Calculated properties

hybrid DFT (HSE06) run on GeSi3 (P-4m2, #115), gallium-for-silicon substitution, ordered alloy, 2g site coordinated by 2 Si and 2 Ge (mean distance 2.38 Å), elemental reservoirs (remark: not checked against measurements) finished: formation energy with Fermi level in mid gap = 0.39 eV, most stable charge with Fermi level in mid gap = -1 e, formation energy with Fermi level at valence band top (charge 0) = 0.64 eV, formation energy with Fermi level at valence band top (charge -1) = 0.85 eV
r2SCAN with HSE06 band edges run on rhombohedral YOF (R-3m), H on O's site, with the pure elements as reservoirs (remark: not checked against measurements) finished: formation energy with Fermi level in mid gap = 4.15 eV, most stable charge with Fermi level in mid gap = 1 e
rev-vdW-DF2 with HSE06 band edges run on cubic yttrium oxide, germanium-for-yttrium substitution, substitutional 8a site bonded to 6 O, mean bond length at the site 2.28 Å, atoms exchanged with the pure elemental phases (remark: not checked against measurements) finished: formation energy with Fermi level in mid gap = 6.24 eV, most stable charge with Fermi level in mid gap = 1 e
rev-vdW-DF2 with HSE06 band edges run on sinoite (disilicon dinitride oxide), potassium interstitial defect, chemical potentials referenced to the elemental phases (remark: a lower state may be missing; not checked against measurements) finished: formation energy with Fermi level in mid gap = 0.22 eV, most stable charge with Fermi level in mid gap = 1 e
r2SCAN with HSE06 band edges run on ZnInGaO4 (R3m), interstitial Fe, with the pure elements as reservoirs (remark: a lower state may be missing; the guest may have taken a host atom's site; an unsure finite-size correction; not checked against measurements) finished: formation energy with Fermi level in mid gap = -0.38 eV, most stable charge with Fermi level in mid gap = 3 e
rev-vdW-DF2 with HSE06 band edges run on YAl3N4 (Cm, #8), sodium interstitial defect, ordered structure, atoms exchanged with the bulk elements (remark: a lower state may be missing; not checked against measurements) finished: formation energy with Fermi level in mid gap = 1.46 eV, most stable charge with Fermi level in mid gap = 1 e
r2SCAN+rVV10 with HSE06 band edges run on indium phosphide (InP), barium-for-indium substitution, chemical potentials referenced to the elemental phases (remark: not converged with the cell's size; not checked against measurements) finished: formation energy with Fermi level in mid gap = 0.91 eV, most stable charge with Fermi level in mid gap = 0.00 e
r2SCAN with HSE06 band edges run on alpha-alumina (R-3c, #167), tin-for-aluminum substitution, chemical potentials referenced to the elemental phases (remark: not checked against measurements) finished: formation energy with Fermi level in mid gap = 5.89 eV, most stable charge with Fermi level in mid gap = 1 e
r2SCAN with HSE06 band edges run on zinc-blende aluminum phosphide, nitrogen interstitial defect, chemical potentials referenced to the elemental phases (remark: a lower state may be missing; not checked against measurements) finished: formation energy with Fermi level in mid gap = 1.67 eV, most stable charge with Fermi level in mid gap = 0.00 e
r2SCAN with HSE06 band edges run on HZO (HfZrO4) (Cmmm, #65), yttrium-for-zirconium substitution, chemical potentials referenced to the elemental phases (remark: not checked against measurements) finished: formation energy with Fermi level in mid gap = 0.70 eV, most stable charge with Fermi level in mid gap = -1 e
rev-vdW-DF2 with HSE06 band edges run on B-tantalum pentoxide (C2/c, #15), scandium-for-tantalum substitution, chemical potentials referenced to the elemental phases (remark: not checked against measurements) finished: formation energy with Fermi level in mid gap = 0.83 eV, most stable charge with Fermi level in mid gap = -2 e
hybrid DFT (HSE06) run on germanium (Ge), nitrogen substitutional, chemical potentials referenced to the elemental phases (remark: an unsure finite-size correction; not checked against measurements) finished: formation energy with Fermi level in mid gap = 2.93 eV, most stable charge with Fermi level in mid gap = -1 e, formation energy with Fermi level at valence band top (charge 0) = 3.04 eV, formation energy with Fermi level at valence band top (charge -1) = 3.31 eV
rev-vdW-DF2 with HSE06 band edges run on CuAu-ordered GaAlAs2 (P-4m2), Ge on Ga's site, an ordered alloy, with the pure elements as reservoirs (remark: not checked against measurements) finished: formation energy with Fermi level in mid gap = 1.00 eV, most stable charge with Fermi level in mid gap = 1 e
rev-vdW-DF2 with HSE06 band edges run on wurtzite cadmium sulfide (P63mc, #186), aluminum interstitial defect, chemical potentials referenced to the elemental phases (remark: a lower state may be missing; the guest may have taken a host atom's site; an unsure finite-size correction; not checked against measurements) finished: formation energy with Fermi level in mid gap = 0.14 eV, most stable charge with Fermi level in mid gap = 3 e
hybrid DFT (HSE06) run on cubic boron arsenide, iron interstitial defect, chemical potentials referenced to the elemental phases (remark: a lower state may be missing; a hybrid suits this metal reservoir poorly; not checked against measurements) finished: formation energy with Fermi level in mid gap = 3.22 eV, most stable charge with Fermi level in mid gap = 0.00 e, formation energy with Fermi level at valence band top (charge +1) = 2.56 eV, formation energy with Fermi level at valence band top (charge 0) = 3.22 eV
rev-vdW-DF2 with HSE06 band edges run on In3AlAs4 (P-43m, #215), magnesium interstitial defect, ordered structure, atoms exchanged with the bulk elements (remark: a lower state may be missing; not checked against measurements) finished: formation energy with Fermi level in mid gap = 0.09 eV, most stable charge with Fermi level in mid gap = 2 e
r2SCAN+rVV10 with HSE06 band edges run on tellurium-I, oxygen interstitial defect, chemical potentials referenced to the elemental phases (remark: an unsure finite-size correction; a lower state may be missing; not checked against measurements) finished: formation energy with Fermi level in mid gap = -0.46 eV, most stable charge with Fermi level in mid gap = 0.00 e
r2SCAN with HSE06 band edges run on A-type lanthanum oxide, bismuth-for-lanthanum substitution, chemical potentials referenced to the elemental phases (remark: not checked against measurements) finished: formation energy with Fermi level in mid gap = 5.98 eV, most stable charge with Fermi level in mid gap = 0.00 e
rev-vdW-DF2 with HSE06 band edges run on wurtzite beryllium oxide, carbon-for-beryllium substitution, chemical potentials referenced to the elemental phases (remark: not checked against measurements) finished: formation energy with Fermi level in mid gap = 9.72 eV, most stable charge with Fermi level in mid gap = 2 e
r2SCAN+rVV10 with HSE06 band edges run on 2H-tungsten diselenide, arsenic-for-tungsten substitution, chemical potentials referenced to the elemental phases (remark: not checked against measurements) finished: formation energy with Fermi level in mid gap = 4.22 eV, most stable charge with Fermi level in mid gap = -1 e
r2SCAN with HSE06 band edges run on baddeleyite-type hafnium oxide, phosphorus interstitial defect, chemical potentials referenced to the elemental phases (remark: a lower state may be missing; not checked against measurements) finished: formation energy with Fermi level in mid gap = 2.83 eV, most stable charge with Fermi level in mid gap = 3 e
r2SCAN+rVV10 with HSE06 band edges run on 1T-hafnium disulfide, scandium-for-hafnium substitution, chemical potentials referenced to the elemental phases (remark: not checked against measurements) finished: formation energy with Fermi level in mid gap = 0.01 eV, most stable charge with Fermi level in mid gap = -1 e
r2SCAN+rVV10 with HSE06 band edges run on γ-indium monoselenide, magnesium interstitial defect, chemical potentials referenced to the elemental phases (remark: a lower state may be missing; not checked against measurements) finished: formation energy with Fermi level in mid gap = -0.67 eV, most stable charge with Fermi level in mid gap = 2 e
hybrid DFT (HSE06) run on 3C-silicon carbide (F-43m, #216), platinum-for-carbon substitution, chemical potentials referenced to the elemental phases (remark: a hybrid suits this metal reservoir poorly; not checked against measurements) finished: formation energy with Fermi level in mid gap = 2.97 eV, most stable charge with Fermi level in mid gap = 2 e, formation energy with Fermi level at valence band top (charge +2) = 0.74 eV, formation energy with Fermi level at valence band top (charge +1) = 2.57 eV, formation energy with Fermi level at valence band top (charge 0) = 4.59 eV